PBE+D3(BJ) run on Hf2ZrSe6 (P-3m1), -2.4% biaxial strain in the (0001) plane finished: E_strain = 12.41 meV atom⁻¹, average of the two in-plane principal stresses (tension taken as positive) = -3.326 GPa
vdW-DF-cx run on V3ReS6Se2 (P3m1) finished: net magnetic moment μ = 0.12 μB per atom
GGA-PBE run on rutile hafnium dioxide finished: total-energy difference E − E_P21/c = 27.51 meV atom⁻¹
GGA-PBE run on AlCr2B2 MAB phase finished: Drude plasma energy ħω_p averaged over directions = 3.475 eV, (ρλ)_avg over directions = 12.72 10⁻¹⁶ Ω m²